- Rb3NiH5 (P4/mbm): r²SCAN mean electron effective mass 1.30 electron masses